Crystal & Case & Method & Intrinsic atomic orbital charge on the leaving O [e] \\
\hline
transition state for acid hydrolysis of the Mo-O bond of MoO$_2$(OH)-OMoO$_2$OH (a MoO$_3$ cluster model) by H$_3$O⁺ in water & 3 further explicit waters, etchant at 1 mol/L, hydrolysis; at this point: Mo-O breaks & ωB97M-V/SMD//B3LYP-D4 & -0.56 \\